r2SCAN with semicore states gives an In atom (bonded to 6 O at 2.04 to 2.38 Å) in amorphous InGaO_x (In/Ga = 2/1) (melt-quench model no. 8, without defects) (remark: such values missed their lab check, which had only other elements; a learned potential made the glass; the sign means little, as η is near 1) a ¹¹⁵In quadrupolar coupling constant C_Q of 234 MHz.
LAK on r2SCAN geometries predicts that an In atom (bonded to 5 O; 3.90 Å from the defect) at interstitial H (charge +1; as a hydroxyl; nearest metals In at 2.4 Å, In at 2.4 Å, In at 2.5 Å, In at 2.7 Å and In at 3.5 Å) in amorphous-phase In₂O₃ (remark: such values missed their lab check, which had only other elements; a learned potential made the glass; the structure isn't a minimum in HSE06) has a ¹¹⁵In quadrupolar coupling constant C_Q of 192 MHz.